Relaxed structures from a DFT study of C on As's site next to C on As's site in BAs (F-43m)

They can include metastable forms, forms that only their symmetry keeps from distorting, and reference structures, such as a clean host or a free molecule. Many lattices were held, and may come from another functional. Learned potentials proposed many of the starting structures, and made any amorphous part.

A supercell with the defect (106 As, 108 B and 2 C atoms), relaxed in r2SCAN:
216
Lattice="0 14.3535 0 -14.3535 0 0 0 0 14.3535" pbc="T T T"
B -9.569 0.005 -0.001
B -0.018 0.001 0.008
B -9.566 4.783 0.002
B -4.784 4.767 0.008
B -11.966 7.172 0.005
B -7.165 7.168 0.001
B -9.561 9.577 0.001
B -4.779 9.569 -0.001
B -0.002 9.572 0.002
B -11.97 11.973 0.001
B -2.814 1.971 0.063
B -4.628 0.157 0.151
B -0.151 4.634 0.257
As -8.365 1.196 1.193
C -3.602 1.182 1.2
As -13.216 1.276 1.187
As -5.926 3.526 1.189
As -10.762 3.589 1.197
As -3.509 5.922 1.186
As -13.151 5.987 1.237
As -8.349 5.961 1.195
As -10.761 8.377 1.206
As -5.954 8.353 1.193
As -1.196 8.376 1.197
As -13.177 10.789 1.195
As -8.356 10.782 1.195
As -3.588 10.773 1.193
As -10.785 13.184 1.193
As -5.936 13.202 1.201
As -1.258 13.212 1.189
C -0.92 3.865 1.454
B -2.593 0.192 2.18
B -4.592 2.192 2.18
B -0.175 2.646 2.215
B -2.138 4.609 2.215
B -12.003 0.047 2.381
B -7.167 0 2.39
B -9.564 2.393 2.388
B -7.138 4.748 2.384
B -11.949 4.795 2.402
B -4.738 7.135 2.381
B -14.343 7.189 2.402
B -9.551 7.173 2.391
B -11.965 9.587 2.391
B -7.16 9.564 2.387
B -2.391 9.574 2.388
B -9.574 11.978 2.387
B -4.785 11.971 2.39
B -0.037 12 2.384
As -5.919 1.19 3.528
As -1.261 1.285 3.463
As -3.5 3.523 3.463
As -3.595 13.219 3.528
As -10.772 1.205 3.579
As -13.162 3.627 3.58
As -8.354 3.581 3.581
As -10.743 5.99 3.597
As -5.954 5.96 3.57
As -1.157 5.976 3.58
As -13.148 8.395 3.597
As -8.357 8.372 3.585
As -3.579 8.366 3.579
As -10.765 10.781 3.585
As -5.974 10.768 3.58
As -1.204 10.784 3.581
As -13.178 13.184 3.57
As -8.37 13.165 3.58
B -0.041 0.054 4.702
B -7.135 2.385 4.744
B -4.73 4.744 4.702
B -2.399 12.003 4.744
B -9.57 0.005 4.773
B -11.978 2.395 4.763
B -2.392 2.393 4.762
B -14.346 4.792 4.789
B -9.554 4.779 4.781
B -11.958 7.18 4.785
B -7.157 7.167 4.772
B -2.39 7.161 4.763
B -9.566 9.572 4.778
B -4.779 9.568 4.773
B -0.005 9.584 4.781
B -11.971 11.981 4.772
B -7.177 11.961 4.777
B -4.787 14.351 4.771
As -5.947 3.579 5.943
As -1.205 13.191 5.943
As -13.182 1.208 5.951
As -8.356 1.197 5.957
As -3.587 1.198 5.962
As -10.771 3.595 5.969
As -1.199 3.585 5.971
As -13.148 5.99 5.993
As -8.357 5.979 5.978
As -3.576 5.956 5.951
As -10.758 8.38 5.983
As -5.969 8.37 5.974
As -1.189 8.367 5.969
As -13.159 10.781 5.978
As -8.37 10.768 5.976
As -3.587 10.782 5.957
As -10.768 13.169 5.974
As -5.979 13.159 5.969
B -11.976 0.008 7.161
B -2.397 0.008 7.164
B -9.57 2.388 7.16
B -4.776 2.388 7.164
B -0.006 2.397 7.171
B -11.962 4.781 7.182
B -7.156 4.775 7.16
B -2.388 4.778 7.171
B -9.565 7.172 7.176
B -4.776 7.162 7.161
B -0.003 7.176 7.182
B -11.966 9.573 7.176
B -7.174 9.566 7.172
B -2.396 9.568 7.16
B -9.572 11.964 7.172
B -4.787 11.961 7.167
B -0.009 11.982 7.16
B -7.177 14.351 7.167
As -10.778 1.2 8.373
As -5.98 1.196 8.361
As -1.202 1.198 8.371
As -13.167 3.586 8.381
As -8.374 3.587 8.362
As -3.587 3.584 8.371
As -10.765 5.98 8.382
As -5.969 5.974 8.37
As -1.198 5.971 8.381
As -13.158 8.373 8.382
As -8.37 8.372 8.373
As -3.584 8.36 8.373
As -10.766 10.768 8.373
As -5.978 10.764 8.371
As -1.198 10.764 8.362
As -13.164 13.169 8.37
As -8.374 13.16 8.371
As -3.588 13.158 8.361
B -9.571 0.001 9.571
B -0.009 0.006 9.574
B -11.981 2.393 9.586
B -7.18 2.386 9.561
B -2.396 2.389 9.574
B -9.576 4.778 9.577
B -4.779 4.776 9.575
B -0.008 4.777 9.586
B -11.968 7.17 9.58
B -7.173 7.171 9.566
B -2.391 7.157 9.586
B -9.571 9.567 9.568
B -4.784 9.567 9.571
B -0.006 9.562 9.577
B -11.967 11.965 9.566
B -7.177 11.961 9.569
B -2.399 11.958 9.561
B -4.788 14.35 9.562
As -13.187 1.201 10.801
As -8.363 1.197 10.775
As -3.595 1.189 10.767
As -10.787 3.585 10.789
As -5.986 3.587 10.762
As -1.207 3.577 10.791
As -13.167 5.971 10.788
As -8.373 5.979 10.767
As -3.583 5.952 10.801
As -10.766 8.372 10.769
As -5.976 8.366 10.768
As -1.2 8.351 10.789
As -13.159 10.765 10.767
As -8.374 10.764 10.767
As -3.588 10.775 10.775
As -10.772 13.162 10.769
As -5.979 13.159 10.771
As -1.198 13.152 10.762
B -11.97 0.004 11.969
B -9.571 2.392 11.963
B -4.807 2.376 11.957
B -0.054 2.396 12.026
B -2.388 4.73 12.026
B -12.001 4.777 12.007
B -7.176 4.782 11.962
B -0.008 7.137 12.007
B -9.572 7.173 11.965
B -4.781 7.168 11.969
B -11.965 9.566 11.965
B -7.175 9.567 11.963
B -2.393 9.567 11.963
B -9.571 11.963 11.963
B -4.787 11.979 11.983
B -0.003 11.962 11.962
B -2.409 14.331 11.957
B -7.159 14.351 11.983
As -10.765 1.198 13.159
As -5.948 1.194 13.2
As -1.264 1.176 13.233
As -3.609 3.521 13.233
As -13.217 3.586 13.247
As -8.372 3.586 13.158
As -1.199 5.921 13.247
As -10.771 5.977 13.169
As -5.97 5.971 13.165
As -13.161 8.367 13.169
As -8.369 8.368 13.164
As -3.587 8.373 13.159
As -10.77 10.769 13.164
As -5.979 10.769 13.162
As -1.198 10.765 13.158
As -13.167 13.168 13.165
As -8.369 13.159 13.162
As -3.591 13.19 13.2
B -7.174 2.395 14.346
B -2.39 11.964 14.346
B -11.963 2.39 14.352
B -2.395 7.174 14.351
B -7.148 11.99 14.352
